Calculated properties

[PET-OMat-S (machine-learned potential)] Pb3GeSe4 [P4/mmm, tetragonal]: elastic stiffness c44 = 13.29 GPa, polycrystalline Poisson's ratio ν (Hill average) = 0.289, vL (polycrystal) = 3.305 km s⁻¹, transverse wave speed cT in a polycrystalline solid = 1.801 km s⁻¹, θD^el = 195.9 K
[PET-OMat-S+D3(BJ) (machine-learned potential)] Zn4BeSe5 [I-4, tetragonal]: elastic stiffness c44 = 43.09 GPa, polycrystalline Poisson's ratio ν (Hill average) = 0.292, vL (polycrystal) = 4.560 km s⁻¹, transverse wave speed cT in a polycrystalline solid = 2.472 km s⁻¹, θD^el = 296.2 K